Calculated properties

α-cristobalite SiO2(101) slab bearing 4.9 single silanols (≡Si-OH) per square nanometer of surface, band of the Si-O stretch of O bonded to Hf and Si (mixed with the symmetric Hf-O stretch of O bonded to Hf and Si; the higher in wavenumber of 2 such; one mode per cell) at the reacting site after the step Hf-O-H* + SiH3(NiPr2) → Hf-O-SiH3* + HNiPr2 (earlier: HfCl4 binds at O-H and loses Cl as HCl, then H2O replaces the grafted group's Cl with OH, releasing HCl (three times)), cell area 1.6 nm² by GGA-PBEsol (remark: not checked against measurements; the product may have lower forms; rough, from few k-points) -> infrared intensity (per cell, summed over both in-plane directions) 280 km/mol